| compound | symmetry | case | theory | result |
|---|---|---|---|---|
| Sr2ZrNbO6 | P4/mmm | - | LAK | density of states N(E) averaged over approximately E_F ± 0.2 eV 0.236 states/eV per atom |
| CuSb2Au | Cmmm | - | PBEsol | theoretical band gap 0.00 eV |
| TaCdSe2 | P-6m2 | - | r2SCAN | atomic volume 23.4 Å³/atom |
| HgZn3Te4 | Amm2 | -2% strain applied along the [010] axis | PBEsol | atomic volume 29.3 Å³/atom |